First-principles data

formula, symmetry, system, theory, remark, result
Al3CuIr2Y3, P-62m, with the lattice vectors of Y3Ni2CuAl3, r²SCAN, -, density of states N(E) averaged over approximately EF ± 0.2 eV 0.489 states/eV per atom
CaPPt3, P4mm, -, HSE06, -, density of states N(E) averaged over approximately EF ± 0.2 eV 0.386 states/eV per atom; VRH shear modulus G 61.40 GPa; Young's modulus (Voigt–Reuss–Hill average) 162.4 GPa; c11 205.7 GPa; c12 101.7 GPa; c13 127.8 GPa
CaGa3Al4, P4/mmm, on the lattice of SrGa3Al4, LDA, -, density of states N(E) averaged over approximately EF ± 0.2 eV 0.274 states/eV per atom
SrIrCuZn, R3m, -1.5% uniaxial strain along [1-100], HSE06, -, "density of states N(E) averaged over approximately EF ± 0.2 eV 0.342 states/eV per atom; mean Fermi velocity ⟨vF⟩ 6.135 10⁵ m/s; E(ε) − E(0) 1.960 meV/atom; uniaxial stress (+ tensile, − compressive) -1.901 GPa"
CdSiSr, P63/mmc, -, PBEsol, -, density of states N(E) averaged over approximately EF ± 0.2 eV 0.223 states/eV per atom; VRH shear modulus G 34.12 GPa; Young's modulus (Voigt–Reuss–Hill average) 82.54 GPa; c11 122.3 GPa; c12 33.40 GPa; c13 27.70 GPa
Al3CuHf3Si2, P-62m, -, HISS, -, density of states N(E) averaged over approximately EF ± 0.2 eV 0.199 states/eV per atom
Al2PtRu, Fm-3m, -, PBEsol, -, density of states N(E) averaged over approximately EF ± 0.2 eV 0.302 states/eV per atom; mean Fermi velocity ⟨vF⟩ 4.694 10⁵ m/s; VRH shear modulus G 95.20 GPa; Young's modulus (Voigt–Reuss–Hill average) 249.6 GPa; c11 306.4 GPa; c12 176.6 GPa
C5Si3TiW, P3m1, -0.8% strain applied along the [11-20] axis, r²SCAN, "doubtful: the cells may differ in a second way, such as a distortion that only some of them made, so their differences needn't come from the stated change", "density of states N(E) averaged over approximately EF ± 0.2 eV 0.241 states/eV per atom; E(ε) − E(0) -0.864 meV/atom; uniaxial stress (+ tensile, − compressive) -1.344 GPa"
InZrCu4, F-43m, -, HISS, -, density of states N(E) averaged over approximately EF ± 0.2 eV 0.471 states/eV per atom
GaInTi4, C2/m, -, HSE06, -, density of states N(E) averaged over approximately EF ± 0.2 eV 0.427 states/eV per atom
NbZr3N4, Pmmm, -, HSE12s, -, density of states N(E) averaged over approximately EF ± 0.2 eV 0.318 states/eV per atom
HfMoS3Te, P3m1, under 4 GPa pressure, rVV10, -, density of states N(E) averaged over approximately EF ± 0.2 eV 0.670 states/eV per atom
Au3GeSr2, R-3m, "+1.5% biaxial strain in (0001), no Poisson relaxation", PBEsol, -, density of states N(E) averaged over approximately EF ± 0.2 eV 0.406 states/eV per atom; E(ε) − E(0) 5.348 meV/atom; mean in-plane stress σ∥ (positive = tensile) 2.410 GPa
Ag2Sn2Sr, I4/mmm, -, PBEsol, -, density of states N(E) averaged over approximately EF ± 0.2 eV 0.329 states/eV per atom; isotropically averaged Drude plasma energy 5.467 eV; in-plane Drude plasma frequency 4.856 eV; intraband plasma frequency ωp (E ∥ c) 6.519 eV; ⟨ρλ⟩ (orientational average) 15.92 10⁻¹⁶ Ω m²; product of resistivity and electron mean free path in the ab plane 19.21 10⁻¹⁶ Ω m²
AuTa4, Fmmm, -2% isotropic strain within the (010) plane, PBEsol, -, density of states N(E) averaged over approximately EF ± 0.2 eV 0.867 states/eV per atom; E(ε) − E(0) 11.81 meV/atom; mean in-plane stress σ∥ (positive = tensile) -6.220 GPa
NZr2, I41/amd, -, HSEsol, -, density of states N(E) averaged over approximately EF ± 0.2 eV 0.296 states/eV per atom
Ag5Sr, F-43m, -, LDA, -, density of states N(E) averaged over approximately EF ± 0.2 eV 0.500 states/eV per atom
NiAl, Amm2, -, PBEsol, -, density of states N(E) averaged over approximately EF ± 0.2 eV 0.621 states/eV per atom
CoNbTa, Fmmm, -, LDA (VWN), -, density of states N(E) averaged over approximately EF ± 0.2 eV 0.882 states/eV per atom
Cd3HgO4, Pm-3m, -, HSE06, -, density of states N(E) averaged over approximately EF ± 0.2 eV 0.073 states/eV per atom
Sb3Se2, R-3m, "-3.6% biaxial strain in (0001), no Poisson relaxation", LDA, -, density of states N(E) averaged over approximately EF ± 0.2 eV 0.561 states/eV per atom; E(ε) − E(0) 27.95 meV/atom; mean in-plane stress σ∥ (positive = tensile) -5.141 GPa
PdSb3Zr2, P-4m2, -, r²SCAN, -, density of states N(E) averaged over approximately EF ± 0.2 eV 0.472 states/eV per atom
O5VW, Amm2, -, r²SCAN, -, density of states N(E) averaged over approximately EF ± 0.2 eV 0.203 states/eV per atom; near-EF spin polarization 85.92 %; maximum local spin moment 0.832 Bohr magnetons
TiTaCo2Si2, Amm2, -, HSE06, -, density of states N(E) averaged over approximately EF ± 0.2 eV 0.366 states/eV per atom